Mg3Zn2Sn in P4/mmm, neutral Zn vacancy, 54-atom cell; HSEsol (remark: doubtful); DOS near E_F (about ±0.4 eV): 0.283 states/eV per atom
YCo4Sn6 in I-42m, (001) surface, 13.9 Å film; r2SCAN; DOS near E_F (about ±0.2 eV): 0.601 states/eV per atom
rhombohedral InSbSe2 in R-3m, (11-20)-oriented surface, 6.2 Å thick; PBEsol; work function Φ: 4.01 eV
orthorhombic KLi2As in Pmmn; r2SCAN; cell volume per atom: 23.3 A^3/atom
tetragonal TiGa2 in I41/amd, (0 0 1)-oriented surface, 6.0 Å thick; OFR2; work function Φ: 4.15 eV
monoclinic Nb3ReSe8 in Cm, ultrathin sheet, 2L; rVV10; work function Φ: 5.46 eV
WCo2Ga in P4/mmm; SOGGA11; DOS near E_F (about ±0.4 eV): 0.636 states/eV per atom
triclinic CrGe2F6 in P-1, ultrathin sheet, 2L; LDA+U; conduction band minimum below the vacuum level: 2.82 eV
cubic NpB12 in Fm-3m, (0 0 1)-oriented surface, 7.4 Å thick; PBEsol; work function Φ: 5.17 eV
monoclinic Li3TaO4 in C2/m, neutral missing Ta atom, 48-atom simulation cell, with respect to the elemental phases; MACE-MPA-0 (machine-learned potential); ΔE_f: 15.82 eV
TiCu3Al2 in P63/mmc; r2SCAN+rVV10; cell volume per atom: 13.4 A^3/atom
tetragonal Cs2OsCl5Br in I4mm, (1 0 0)-oriented surface, 10.9 Å thick; PBEsol; DOS near E_F (about ±0.2 eV): 0.752 states/eV per atom; electron spin polarization in an energy window around E_F: -99.98 %; largest local magnetic moment (spin contribution): 1.254 Bohr magnetons